[our DFT code (LDA)] Ti electrode on GaP(110) with a spacer of ZnS 3 planes thick: n-type SBH = 1.61 eV, decimal logarithm of the density of states at the middle of the band gap = 13.15 per eV and cm², interfacial separation energy = 1.39 J/m2
[VASP (PBE)] type-A NiSi2/Si interface with a doping concentration of 3 × 10²⁰ cm⁻³: n-type SBH = 0.312 eV, depth of EF in the slab's own bands = 0.00 eV, base-10 logarithm of the contact resistivity to n-type material = -9.11 Ω cm², log₁₀(p-type contact resistivity ρc) = -8.88 Ω cm²
[our DFT code (LDA)] Ti electrode separated from the Ge(110) substrate by 3 BeTe planes: n-type SBH = 0.932 eV, interfacial separation energy = 1.16 J/m2, slope parameter S = 0.20
[our DFT code (LDA)] Pt electrode on GaP(110) with a spacer of ZnS 2 planes thick: n-type SBH = 1.61 eV, decimal logarithm of the density of states at the middle of the band gap = 13.38 per eV and cm², interfacial separation energy = 1.40 J/m2, slope parameter S = 0.27
[our DFT code (PBE)] Al electrode on GaP(110) with a spacer of AlP 1 planes thick: n-type SBH = 1.77 eV, interfacial separation energy = 1.81 J/m2, slope parameter S = 0.11
[our DFT code (PBE)] Ti electrode on InP(110) with a spacer of BeTe 3 planes thick: n-type SBH = -0.0347 eV, interfacial separation energy = 1.03 J/m2, slope parameter S = 0.33
[our DFT code (r2SCAN)] Ti on 1-plane AlP on GaP(110): n-type SBH = 1.38 eV
[our DFT code (r2SCAN)] Au electrode on InP(110) with a spacer of MgS 1 planes thick: n-type SBH = 1.04 eV
[our DFT code (PBE)] Au electrode on InP(110) with a spacer of MgSe 2 planes thick: n-type SBH = 0.912 eV, decimal logarithm of the density of states at the middle of the band gap = 13.16 per eV and cm², interfacial separation energy = 0.893 J/m2
[VASP (PBE)] Zr3Si5 contact to 2.5 × 10²⁰ cm⁻³ doped Si with 1/3 monolayer of B in atomic plane 1: n-type SBH = 0.0195 eV, depth of EF in the slab's own bands = 0.00 eV, log₁₀(p-type contact resistivity ρc) = -8.28 Ω cm²
[our DFT code (r2SCAN)] Al/Si(3 ML)/GaAs(110): n-type SBH = 1.28 eV
[PBEsol interface lineup with HSE06 bulk band edges including spin-orbit coupling] B-type CoSi2/Si (1/3 Sb in plane 2, doping 3 × 10²⁰ cm⁻³): n-type SBH = 0.361 eV
[our DFT code (PBE)] Y3Si5 contact to 2 × 10²⁰ cm⁻³ doped Si with 1/3 monolayer of Ga in atomic plane 1: n-type SBH = 0.334 eV, interfacial separation energy = 2.75 J/m2, depth of EF in the slab's own bands = 0.00 eV, log₁₀(p-type contact resistivity ρc) = -8.71 Ω cm²
[our DFT code (r2SCAN)] Al on 2-plane GaP on Si(110): n-type SBH = 0.836 eV
[our DFT code (LDA)] Ti electrode separated from the Si(110) substrate by 2 AlP planes: n-type SBH = 1.12 eV, decimal logarithm of the density of states at the middle of the band gap = 13.68 per eV and cm², interfacial separation energy = 2.37 J/m2
[our DFT code (LDA)] Sc3Si5–Si junction with doping density N = 2.5 × 10²⁰ cm⁻³: n-type SBH = -0.0211 eV, interfacial separation energy = 2.85 J/m2, depth of EF in the slab's own bands = 0.021 eV, log₁₀(p-type contact resistivity ρc) = -8.40 Ω cm²
[our DFT code (PBE)] Ca on 3-plane ZnS on GaP(110): n-type SBH = 1.42 eV, decimal logarithm of the density of states at the middle of the band gap = 12.65 per eV and cm², interfacial separation energy = 1.03 J/m2
[our DFT code (r2SCAN)] Ti electrode on InP(110) with a spacer of MgS 2 planes thick: n-type SBH = 0.367 eV
[our DFT code (LDA)] Ca electrode separated from the Ge(110) substrate by 1 MgS planes: n-type SBH = 1.10 eV, slope parameter S = -0.0025
[our DFT code (LDA)] Pt electrode separated from the Si(110) substrate by 3 MgS planes: n-type SBH = 1.28 eV, decimal logarithm of the density of states at the middle of the band gap = 12.71 per eV and cm², interfacial separation energy = 1.51 J/m2, slope parameter S = 0.20
[our DFT code (LDA)] Ag electrode on GaAs(110) with a spacer of BeTe 2 planes thick: n-type SBH = 1.03 eV, decimal logarithm of the density of states at the middle of the band gap = 13.74 per eV and cm², interfacial separation energy = 1.32 J/m2
[our DFT code (PBE)] Ir/As/Si(110) interface: n-type SBH = 0.648 eV, decimal logarithm of the density of states at the middle of the band gap = 14.40 per eV and cm², interfacial separation energy = 1.39 J/m2
[our DFT code (PBE)] Ti electrode separated from the Si(110) substrate by 3 ZnS planes: n-type SBH = 0.880 eV, decimal logarithm of the density of states at the middle of the band gap = 13.25 per eV and cm², interfacial separation energy = 0.807 J/m2
[our DFT code (LDA)] Au electrode on GaP(110) with a spacer of BeTe 1 planes thick: n-type SBH = 1.81 eV, interfacial separation energy = 1.62 J/m2, slope parameter S = 0.29